orthorhombic Na₄Hg₂SbAs (Amm2) by DFT (PBE) → V/N 26.7 Å3/atom